DFT-r2SCAN gives an unsupported Ø 0.43 nm nanowire with [010] axial orientation, made of orthorhombic NiSi (nickel monosilicide) (space group Pnma) (4 atoms per unit cell, composition Ni2Si2) an average bond length change upon relaxation from the ideal cut of -7.5 % and a largest center-to-center distance between atoms across the nanowire of 3.3 Å.
ωB97M-V/C-PCM//B3LYP-D4 gives aqueous-phase HF attack cleaving the Sn–N linkage of the Sn(OH)3-NHSn(OH)3 cluster representing an oxidized tin nitride surface (extra explicit waters: 3, etchant: 1 M, path: new group binds to the metal first) (remark: this method missed its lab check; includes the metal's uptake of water; the metal may hold too few waters; forms with a further bridge, which can be much lower, were left out) a G(reactant complex) − G(separated reactants) at 25 °C of -86.3 kJ/mol, a free energy of activation for the first step (Sn–F bond formation with Sn–O bond scission and H transfer) measured from the separated reactants at 25 °C of -74.4 kJ/mol, a ΔG(separated reactants → intermediate) at 25 °C, with the bond still intact and a new ligand other than water on the metal of -122.5 kJ/mol, a free energy of the second transition state (Sn–N bond breaking) relative to the isolated reactants at 25 °C of -68.8 kJ/mol and a G(product complex) − G(separated reactants) at 25 °C of -121.3 kJ/mol.
r2SCAN + Boltzmann transport with a constant mean free path predicts that hexagonal BaCuBi (space group P63/mmc) (at the r2SCAN equilibrium geometry) (remark: not checked against measurements; without dispersion, so weakly bound layers or chains may lie too far apart; its Fermi surface is small, so slight doping could change this greatly; it has a gap, or nearly one, in some functional, so may be no metal) has a transverse orbital magnetoresistance Δρ/ρ at Bλ = 100 T nm (averaged over three axes) of 6.9 %, a transverse orbital magnetoresistance Δρ/ρ at Bλ = 1000 T nm (averaged over three axes) of 330 %, an orbital LMR at B × MFP = 100 T nm (mean of three axes) of 0.13 % and an orbital LMR at B × MFP = 1000 T nm (mean of three axes) of 1.3 %.
transition-state theory on optB88-vdW//r2SCAN+rVV10 predicts that bis(ethylcyclopentadienyl)ruthenium adsorbed on a full inhibitor layer of butanoic acid (bound by nPrCOOH + OH* → C4H7O2* + H2O; 3.4 per nm²), less one molecule per cell, on amorphous SiO2 with 4.1 OH/nm² (supercell area 1.45 nm², p_gas = 10 Pa) (remark: not checked against measurements; one patch of a glass that a learned potential made; the slab has a lower form; with estimated vibrations) has a common logarithm of the fraction of sites occupied by the intact molecule at equilibrium at 250 °C, disregarding reactions of -5.0.
DFT-r2SCAN predicts that an In atom (bonded to 4 O at 2.01 to 2.12 Å) in amorphous mixed oxide of indium, gallium and zinc in the atomic proportions 1:3:2 (pristine, quenched model 1) (remark: such values missed their lab check, which had only other elements; a learned potential made the glass) has a C_Q (e²qQ/h) of ¹¹⁵In of -278 MHz and a η_Q of 0.44.
r2SCAN + one-dimensional multiphonon theory with HSE06 coupling predicts that the point defect N_i in m-hafnium(IV) oxide (overall spin moment 1 μB when the defect charge is 0, 0 μB when it is -1) (remark: the host also self-traps holes; from an extrapolated curve; other routes probably dominate; near or past the s-wave limit, so it only shows fast capture; depends on where the coupling is taken; such values missed their lab check badly, and real capture can be far faster) has a σ_p (direct multiphonon, 300 K, q = -1) of 5.8e-14 cm².
DFT-HSE06 predicts that TaRhP (space group Pnma) (r2SCAN structure, axes b < a < c) has a specific Sharvin conductance, (111) plane of 0.455 ×10¹⁵ S/m².
PBE0-D3(BJ) predicts that gaseous Hf(NCO)(OMe)3 has a coordination bond length Hf-N, central atom to ligand of 2.055 Å, a coordination bond length Hf-O, central atom to ligand of 1.902 Å, a q_IAO of the central Hf of 1.58 e and a QTAIM charge on the central Hf of 2.68 e.
r2SCAN with half a core hole gives an O atom (of a hydroxyl; neighbours In at 2.19 Å (which has 6 O), In at 2.21 Å (6 O), In at 2.26 Å (6 O); H at 1.021 Å; 1.02 Å from the defect) at interstitial H (charge +1; as a hydroxyl; nearest metals Ga at 2.5 Å, Ga at 2.6 Å, In at 2.6 Å, In at 2.7 Å and In at 2.7 Å) in a-InGaZnO4 obtained at a quenching rate of 3 K ps⁻¹ (spectrum broadened by 1 eV, photon energies calibrated using the experimental ZnO peak) (remark: not checked against measurements; a learned potential made the glass) an oxygen K-edge photoabsorption cross section at peak 1 of 4 of 0.68 Mb, an oxygen K-edge photoabsorption cross section at peak 2 of 4 of 1.07 Mb, an absolute height of the 3rd of 4 oxygen K-edge absorption peaks of 1.43 Mb and an O K-edge NEXAFS peak height (absolute cross section, 4th of 4 peaks) of 0.46 Mb.
RPBE at r2SCAN's lattice predicts that the Sn_Ga-H_i complex in GaAs (gallium monoarsenide) (charge state 0, C_3v symmetry) has a defect bond length d_H-Sn from a single-k-point calculation in the 64-site supercell of 1.837 Å.
RPBE gives the Ru_Al-V_Al complex in Al (aluminium) (ground-state configuration along the migration path) (remark: a rival form or path lies close; the same calculation in PBEsol missed its lab check) a relaxation volume of -15.3 Å³.
rev-vdW-DF2 predicts that the surface reaction CHCHO_ads → C2H2_ads + O_ads on single-crystal Ru(10-11) has a length of the breaking C-O bond in the transition state of 1.79 Å, an imaginary frequency of the transition state (magnitude, rigid slab) of 453 cm-1, a net charge on the adsorbate at the saddle point (Bader partitioning) of -1.05 e and a zero-point energy correction to the forward activation energy of -0.08 eV.
PBEsol + Landauer transport predicts that the CsCl-type RuAl(110) / about 10 Å of melt-quenched Ta3SiN2 / CsCl-type RuAl(110) junction (lowest total energy among 3 small samples, stack order bottom → top, close-packed rows aligned parallel) (remark: the same calculation in r2SCAN missed its lab check on sharp joins of pure metals; a learned potential made the glass) has a Sharvin-corrected specific resistance of 3.95 fΩ m², a R̄ of 84.4 % and a G/A (Landauer) of 0.2135 ×10¹⁵ S/m².
transition-state theory on HSE06-D3(BJ)//r2SCAN+rVV10 predicts that MoCl5 adsorbed on a full inhibitor layer of (dimethylamino)trimethylsilane (bound by SiMe3(NMe2) + H* → SiC3H9* + C2H7N; 2.5 per nm²), less one molecule per cell, on amorphous Si2N2O (1.7 NH2/nm², 3.4 OH/nm², 3.4 NH/nm²) (supercell area 1.18 nm², p_gas = 10 Pa) (remark: not checked against measurements; its electronic state is in doubt; one patch of a glass that a learned potential made; the slab has a lower form; with estimated vibrations) has a common logarithm of the fraction of sites occupied by the intact molecule at equilibrium at 400 °C, disregarding reactions of -8.0.
optB88-vdW//rev-vdW-DF2 gives the reaction AlH(N(CH3)2)2* → Al(N(CH3)2)2* + H* on Al/Co-terminated CoAl(110) (remark: this method puts whole depositions too far uphill) a ΔE_r (each adsorbed species calculated separately) of 0.07 eV.
rev-vdW-DF2//r2SCAN+rVV10 predicts that the reaction O-H* + Zr(NMe2)4 → O-Zr(NMe2)3* + HNMe2 (first ligand exchange) on hydroxylated monoclinic ZrO2(001) with 7.5×10¹⁴ cm⁻² bridging OH groups (in-plane supercell area 1.07 nm²) (remark: not checked against measurements) has a best-site reaction energy including product desorption, from separated reactants to separated products (best of the sites found) of -2.37 eV.